DFT results

[LDA] BaTiF6 in R-3m: ΔEf = -3.91 eV atom⁻¹
[r²SCAN] Sr-Ir-Al compound SrIr2Al2 in P4/nmm, tetragonal, (103)-oriented surface: γ_surf = 1.42 J m⁻²
[HSE06+D3] gallium iodide (Ga2I3) in P21/c, monoclinic: computed Eg = 3.03 eV
[r²SCAN] U-Mg-Pt compound UMg2Pt2 in I4/mmm, tetragonal: ΔEf = -0.70 eV atom⁻¹
[our DFT code (PBEsol)] Si: the Si(001) surface with 2 P and 4 H added, structure f89a2c: E − E_initial = -1.92 eV
[VASP (PBEsol)] ZnSe, doped with 10^16 cm⁻³ Li, grown at 650 °C with anion share 1: common logarithm of the number of holes per cubic centimeter = 17.04, log₁₀ of the concentration of compensating charges in cm⁻³ = 13.1, dopant chemical potential relative to saturation = -1.09 eV
[GGA-PBEsol] GaIn3As3P at −1.2% strain: ΔEf relative to the binaries = 33.9 meV atom⁻¹
[GGA-PBE] polydymite (trinickel tetrasulfide), (311)-oriented surface, no spin: γ_surf = 0.66 J m⁻²
[GGA-PBE] Cu–0.35 at.% Zr alloy (20 nm grain size, Σ5(310) GBs): host-metal activation energy in the covered boundary = 1.36 eV, energy change upon segregation ΔE_seg = -1.80 eV
[r²SCAN] LiMgRuGe in F-43m, (331) surface: γ_surf = 0.93 J m⁻²
[r2SCAN+U] strontium manganese oxide (Sr8Mn8O21) in Pmm2, orthorhombic: atomic volume = 13.1 Å3/atom
[r²SCAN] La2RuSiAs in P4/nmm (remark: the magnetic order is undecided): net spin moment = 0.07 Bohr magnetons per atom
[r2SCAN+rVV10] cadmium aluminum telluride (CdAl2Te4) in P-42m, tetragonal, (100)-oriented surface: ionization potential (semilocal DFT) = 6.25 eV, semi-local DFT electron affinity (EA) = 4.33 eV
[HSE06] NaLuO2 in P63mc: computed minimum direct band gap = 5.45 eV
[r²SCAN] cobalt copper germanide (Co2CuGe) in P-3m1, trigonal: density = 8.99 g/cc, energy above the convex hull of competing phases = 106 meV atom⁻¹, cohesion energy = 4.25 eV atom⁻¹, N(EF) = 0.39 per eV per atom
[r²SCAN] barium lanthanum palladium oxide (BaLa2PdO5) in P4/mbm, tetragonal: density = 7.09 g/cc, energy above the convex hull of competing phases = -27 meV atom⁻¹, cohesion energy = 6.03 eV atom⁻¹
[GGA-PBEsol] HfSiAs in P4/nmm: atomic volume = 17.2 Å3/atom
[our DFT code (PBEsol)] SiC: 4H-SiC with 3 N added and 1 C removed, structure 156669: E − E_initial = -1.43 eV
[our DFT code (LDA)] 3C-SiC(111) C face strained by +3% and fully capped with CN and SiH3 groups in a 2:1 ratio: energy of grafting = 0.654 eV per site, ionisation potential Ip = 8.57 eV, Eea = 7.44 eV
[GGA-PBE] Pt-Zn compound PtZn in Pm-3m, cubic, (210)-oriented surface: WF = 4.57 eV
[r²SCAN] Na4SiO4 in C2/c: density = 2.65 g/cc, energy above the convex hull of competing phases = 9 meV atom⁻¹, cohesion energy = 4.53 eV atom⁻¹ [measured: Na4SiO4 (β (low temperature)): density 2.58 g/cm³]
[HSE (33% exact exchange) defect energies in mass action] SnS (dopant: Na, doping density: 10^18.46/cm³, growth: 340 °C at anion share 1) (remark: an upper limit): log₁₀ of the concentration of compensating charges in cm⁻³ = 12
[r2SCAN+rVV10] lead bromide (Pb3Br7) in C2/m, monoclinic: computed minimum direct band gap = 1.87 eV
[r²SCAN] NpOSe in P4/nmm, tetragonal: equilibrium crystal shape (ECS) elongation = 1, area fraction of the dominant facet family in the Wulff shape = 63 %, area-averaged γ of the equilibrium crystal shape (ECS) = 0.59 J m⁻², A({001})/A_total from the Wulff construction = 63 %